First-principles data

| Formula | Space group | Functional | net magnetization [Bohr magnetons per atom] |
|---|---|---|---|
| Sr2Co(BO3)2 | C2/m | r2SCAN+U | 0.0 |
| RbTiBr3 | P63/mmc | r2SCAN+rVV10 | 0.0 |